Simulation summary

Q: What does PBE give for a neutral As vacancy defect (Vac(As)) (site 1 of 3) in Al5PAs3Sb (Cm) (30-atom cell)?
A: The average outward displacement of the defect's nearest neighbors is -0.434 Å and the maximum host-atom displacement is 1.151 Å.

Q: What does HSE06@PBE give for the (100) surface plane of zinc metastannate (ZnSnO3) (C2/m) (12.6 Å film)?
A: The E_vac − E_CBM is 5.29 eV.

Task: estimate the PBEsol result for a sheet of vanadium diselenide (VSe2) (P-3m1) (4 layers).
Answer: near-Fermi-level density of states (DOS, window half-width ≈ 0.2 eV) 0.713 states/eV per atom, spin polarisation in the vicinity of the Fermi level -1.17 % and largest atomic spin magnetic moment 0.369 μ_B

Task: estimate the r2SCAN result for Ga substituting for Sn in SnSiO4 (P21) (1 in 4).
Answer: net spin magnetic moment per cell 0.999 μ_B and largest atomic spin magnetic moment 0.468 μ_B

Q: What does PBE+D3(BJ) give for ordered GeAs0.5P0.5 (Cm)?
A: The E_f is -0.02 eV per atom.

Q: What does PBE give for the neutral C self-interstitial (C(i)) in tantalum carbide (TaC) (P63mc) (32-atom cell)?
A: The near-Fermi-level density of states (DOS, window half-width ≈ 0.4 eV) is 0.341 states/eV per atom.

Q: What does PBEsol give for rock-salt ZnO (Fm-3m)?
A: The calculated lowest direct band-gap energy E_dir is 2.306 eV.
Experimentally, ZnO (wurtzite, P63mc) has a band gap of 3.35 eV (300 K, direct).

Task: estimate the SCAN result for Zr at the Hf position (Zr(Hf)) in NbTaHfC3 (P-3m1) (1 in 6) (remark: doubtful: it includes the strain energy of another functional's geometry).
Answer: substitutional energy 0.20 eV

Q: What does HSE03 give for a sheet of bismuth telluride (Bi2Te3) (R-3m) (1 layer)?
A: The calculated lowest direct band-gap energy E_dir is 1.657 eV.
Measurements on bulk Bi2Te3 (R-3m) find a smallest direct gap of 0.18 eV.

Q: What does EAM (force field) give for the (11-20) surface plane of CuNiCo (P3m1) (5.0 Å film)?
A: The surface energy per unit area is 2.00 J/m².

Q: What does SevenNet-l3i5 (machine-learned potential) give for the (10-10) surface plane of W5HfN6 (P-31m) (13.0 Å film)?
A: The surface energy per unit area is 2.02 J/m².

Q: What does rVV10 give for ordered CdS0.5Se0.5 (P-4m2)?
A: The calculated maximum gap around the Fermi energy is 0.510 eV and the calculated occupied-unoccupied gap is 0.510 eV.

Q: What does PBEsol give for the (11-20) surface of KNaF2 (R-3m) (8.7 Å film)?
A: The E_vac − E_CBM is 0.99 eV.

Q: What does PBE give for neutral interstitial H (H(i)) in ordered Ge0.75Si0.25 (P-1) (32-atom cell) (remark: doubtful)?
A: The net spin magnetic moment per cell is 0.333 μ_B and the largest atomic spin magnetic moment is 0.050 μ_B.

Q: What does PBE+D4 give for the (100) surface plane of MgCaH4 (P21/m) (11.5 Å film) (remark: doubtful: it includes the strain energy of another functional's geometry)?
A: The surface energy per unit area is 0.77 J/m².

Task: estimate the r2SCAN result for As at the Sb position (As(Sb)) in PbSb2O6-type calcium metaantimonate (P-31m) (1 in 16).
Answer: calculated maximum gap around the Fermi energy 3.648 eV and calculated occupied-unoccupied gap 3.648 eV
Experiment gives undoped CaSb2O6 (layered structure, P-31m) a band gap of 3.6 eV.